SevenNet-l3i5 (machine-learned potential) run on PtNiSn2(010) surface in Pnnm, no. 58, film thickness 14.2 Å finished: surface energy γ = 0.74 J/m^2
bond-order (force field) run on GaAs(110) surface, film thickness 10.2 Å finished: surface energy γ = 1.09 J/m^2 [experiment: surface energy 0.76 J/m² ((110) face, fracture surface energy)]
PBE run on NiCuAl(010) surface in Cm, no. 8, film thickness 5.5 Å finished: surface energy γ = 1.58 J/m^2
r2SCAN run on Ta2WSi6 in C222, (001) surface, 19.6 Å film (remark: doubtful: it includes the strain energy of another functional's geometry) finished: surface energy γ = 2.33 J/m^2